First-principles data

Calculations on AlIn3O4F4 (P3m1) with HISS+SOC yield an orientationally averaged effective hole mass (harmonic average) of 3.646 m0 and a highest Γ-point phonon frequency of the simulation cell of 707.2 cm⁻¹.
With HSE06, we obtain for Nb2VAu2 (Fmmm) a calculated E_gap of 0.00 eV.
Calculations on Sr3GeO (Pm-3m) (using the Ca3GeO cell parameters) with rev-vdW-DF2 yield a softest optical mode frequency at q = 0 (negative if unstable) of 60.61 cm⁻¹.
Calculations on YPdZn2Al (Imm2) with MACE-MPA-0 (machine-learned potential) yield a volume per atom of 18.6 Å3/atom.
With AM05, we obtain for K3SbS3 (R3m) an average ε_∞ of 3.938, an orientationally averaged refractive index in the long-wavelength limit of 1.984 and a n_e − n_o of -0.197.
Calculations on KAuO2 (C2/m) with HSE06 (remark: doubtful: two programs disagree under PBEsol) yield a RI at 193 nm of 1.918.
With r2SCAN, we obtain for TaW3Mo4 (Pmmm) (using the TaNb3Mo4 cell parameters) a softest optical mode frequency at q = 0 (negative if unstable) of 93.67 cm⁻¹.
With PBEsol, we obtain for Pb3SiO8 (Cmmm) a volume per atom of 12.4 Å3/atom.
Experiment gives MgSO4 (Cmcm) a formation enthalpy of -1284.9 kJ/mol (298 K). With PBEsol, we obtain for MgSO4 (Cmcm) a ΔE_f of -2.02 eV atom⁻¹.
With PET-OMat-S (machine-learned potential), we obtain for CSiGe2 (Pmm2) (remark: doubtful: it relaxed to a cell whose proportions differ from the given one's by over 8%) a volume per atom of 16.3 Å3/atom.
In experiments on SiO2 (phase not stated), the band gap is 9.0 eV (indirect). Calculations on SiO2 (C2) with r2SCAN yield a calculated E_gap of 6.36 eV.
With LDA, we obtain for Al2Ga2Sb3As (P3m1) a C44 of 26.19 GPa, a Hill-averaged Poisson ratio of 0.271, an empirically estimated Vickers hardness of 4.857 GPa, a longitudinal sound speed in the polycrystalline material of 4.553 km/s, a shear sound speed (polycrystalline) of 2.554 km/s and a Debye temperature (elastic) of 283.2 K.